r2SCAN + one-dimensional multiphonon theory with HSE06 coupling run on monoclinic HfO₂, tantalum–nitrogen defect pair (TaHf–NO), O site surrounded by 4 Hf atoms averaging 2.20 Å away, m_tot(q = +1) = 1 μB, m_tot(q = 0) = 0 μB, q = +1 not in its ground-state configuration (remark: one charge is never the lowest (negative U); the host also self-traps holes; from an extrapolated curve; other routes probably dominate; such values missed their lab check badly, and real capture can be far faster) finished: direct nonradiative multiphonon hole capture cross section at room temperature, initial charge state 0 = 7.1e-19 cm²